Computed values

Task: estimate the HSE06+D3(BJ) result for a sheet of ThBrCl (P21/m) (2 layers).
Answer: vacuum work function 4.73 eV

Q: What does HISS+SOC give for the (001) surface of monoclinic Hf2PtGa2 (C2/m) (8.6 Å film)?
A: The vacuum work function is 4.04 eV.

Task: estimate the r²SCAN result for YSbS3 (P21/m) (remark: doubtful).
Answer: electron effective mass m* 0.80 m_e

Task: estimate the GGA-PBEsol result for orthorhombic HfZrNi4Cu6 (Immm).
Answer: formation energy from the elements -0.19 eV/atom

Task: estimate the r²SCAN result for CdMg2ZnS4 (C2).
Answer: electron effective mass m* 0.24 m_e

Task: estimate the r²SCAN result for Ru4AuAl5 (P4/mmm).
Answer: calculated band gap 0.00 eV

Task: estimate the rVV10 result for monoclinic Pb4SnSTe4 (Cm).
Answer: calculated largest spacing between adjacent energy levels near the Fermi level 0.532 eV and calculated occupied-unoccupied gap 0.532 eV

Task: estimate the LDA result for orthorhombic MgVO3 (Cmcm) (remark: doubtful: it includes the strain energy of another functional's geometry).
Answer: formation energy from the elements -2.69 eV/atom